First-principles data

1. 4H-SiC (P6$_3$mc), O substitutional on C neighboring a P substitutional on Si, 4H polytype, charge +2, spin 1/2, on the hexagonal site of C and the quasi-cubic site of Si, about Cs symmetry, nucleus: Si with 4 C at 1.86 to 1.91 Å, 2.9 Å from the atom with the most spin, mean of 2 alike: DD-PBE0 on HSE06 geometries (remark: the isotropic part lacks core polarization) isotropic ²⁹Si hyperfine coupling a -38.4 MHz, axial ²⁹Si hyperfine coupling b (A∥ = a + 2b) -4.15 MHz